Calculations on TaRuSb (F-43m) with LAK yield a formation energy per atom of -0.48 eV/atom.
Calculations on ZrMo2S8 (C2/m) with r2SCAN+D3(BJ) yield a formation energy per atom of -0.71 eV/atom.